First-principles data

LuCoC (P42/mmc) by PBEsol -> volume 13.7 Å³ per atom